First-principles data

| Crystal | Space group | System | Theory | Result |
|---|---|---|---|---|
| monoclinic Zn2Sn2SbAs3 | C2 | hole transport | HSE06+SOC | largest ratio of power factor to scattering time at room temperature with a thermopower of at least 100 μV/K in magnitude 3.9 ×10¹⁰ W/(m K² s); largest ratio of power factor to scattering time at 600 K with a thermopower of at least 100 μV/K in magnitude 18 ×10¹⁰ W/(m K² s); largest ratio of power factor to scattering time at 900 K with a thermopower of at least 100 μV/K in magnitude 44 ×10¹⁰ W/(m K² s) |
| rhombohedral CaNiPt3O8 | R-3m | absolute temperature 600 K | r2SCAN+U | frequency below which phonons contribute 50% of κ_L 69 cm-1; frequency below which phonons contribute 90% of κ_L 158 cm-1 |